DFT results

Q: What does r²SCAN+rVV10 give for the (011̄2) face of BaSn₃S₄ (space group R3̄m)?
A: The surface energy is 0.32 J/m2.